Simulation summary

We ran r2SCAN+U on Fe4NiMgO8 [C2/m, #12] and found that its elastic stiffness constant C46 is 17.2 GPa.
When RbMoS2O8 [P-3, #147] is calculated with r2SCAN+U, the energy above hull (E_hull) is 0.0 meV atom⁻¹ and the ρ is 3.50 g cm⁻³.
We ran DFT-r2SCAN on AuAgNa4As2 [C2/m, #12] and found that its effective hole mass along the crystallographic c axis is 0.18 m_0, its hole eff. mass (a direction) is 1.1 m_0 and its hole effective mass along b is 3.0 m_0.
We ran DFT-r2SCAN on Sr4LaIn5 [P4/mmm] and found that its average Bader volume per Sr atom is 21.8 Å^3, its average Bader volume per La atom is 26.9 Å^3 and its average Bader volume per In atom is 43.0 Å^3.
We ran DFT-r2SCAN on Ti4IrPd [P4/mmm] and found that its plasma energy is 3.75 eV, its Fermi velocity vF (rms) is 4.00 ×10⁵ m/s, its ρ0 × λ is 14.5 ×10⁻¹⁶ Ω m², its plasma frequency along the direction where it is lowest is 2.60 eV, its max. plasma freq. is 4.21 eV and its ρ0λ along the best axis is 11.6 ×10⁻¹⁶ Ω m².
We ran r2SCAN+U on FeF3 [Fd-3m] and found that its ratio of bulk to shear moduli (K/G) is 1.53, its vl is 6.39 km s⁻¹, its transverse elastic wave velocity vt is 3.78 km s⁻¹, its mean acoustic wave velocity is 4.18 km s⁻¹, its Debye temp. is 481 K and its glass limit of κ_lat is 1.2 W/m-K.
When AlZn5 [P4/mmm, #123] is calculated with DFT-r2SCAN, the average Bader volume per Zn atom is 14.8 Å^3 and the average Bader volume per Al atom is 14.0 Å^3.
We ran DFT-r2SCAN on TaNb2Fe8Al [P3m1] and found that its shear modulus of elasticity is 88.7 GPa, its tensile modulus is 226 GPa, its ν is 0.27, its ρ is 8.73 g cm⁻³, its B is 167 GPa and its universal elastic anisotropy index is 0.16.